Calculated properties

Calculations on AuLi₁₈O₃₆Ta₁₇ (P3m1, trigonal) with HSE06 yield a calculated bandgap of 1.00 eV.
Calculations on interstitial Be in β-Si3N4 (P63/m) with r2SCAN (remark: with the framework broken) yield a binding energy for single-Be insertion of -2.83 eV.
With r²SCAN+U, we obtain for CoCuO₇P₂ (P1, triclinic) a ρ_calc of 4.08 g/cm³ and a formation energy with respect to competing phases of 25 meV/atom.
Calculations on GaTi6N4 (Cmcm) with r2SCAN yield a shear modulus of 132 GPa and a Young's modulus of 329 GPa.